DFT results

Q: What does r2SCAN give for an atom of manganese in place of silicon at the coincidence boundary between Si-terminated (111) CoSi₂ and Ta-terminated (0001) TaN of the WC structure type (solute at the most open of the Si sites, 0.86 nm² of interface per solute, matching 7:12 surface unit cells, rotated 10.9°, TaN at -2.2% and -2.2% strain) (remark: not checked against measurements; an idealized interface, with no sites tried inside the TaN)?
A: The segregation energy from a substitutional site in bulk CoSi2 (negative if bound) is 0.81 eV.